Calculated properties

molybdenum oxytrifluoride (MoOF$_{3}$) in #44 was studied in r2SCAN+U+rVV10, where its calculated E$_{gap}$ equals 1.9 eV.